First-principles data

formula; symmetry; theory; ΔEf [eV per atom]
hexagonal LuOs2Be3; P6/mmm; r2SCAN; -0.22
Hf9Os3AlSi; P63/mmc; r2SCAN; -0.50